Computed values

* C_i near the SiO$_{2}$/4H-SiC interface, polar (0001) and (000-1) faces, interface 2, 4H-SiC (000$\bar{1}$) (C face)/amorphous SiO$_{2}$, d = 2.2 Å into the SiO$_{2}$, in the +2 charge state bonded to 2 O + 1 Si, in the -2 charge state to 1 O + 2 Si: TASK (remark: one site in one model; includes a wider rearrangement of the stack; the same calculation in HSE06 missed its lab check) transition level above valence band of 4H-SiC (+2/0) 0.21 eV